monoclinic 1T'-tungsten(IV) telluride was studied in rev-vdW-DF2, where its density of states N(E) averaged over approximately EF ± 0.4 eV equals 0.274 states/eV per atom. Within SOGGA, SnWMoSe3S3 [#8] (remark: doubtful: it includes the strain energy of another functional's geometry) is found to have a ΔH_mix relative to SnWMoS6 (Cm) and SnWMoSe6 (Cm) of 4.173 meV per atom.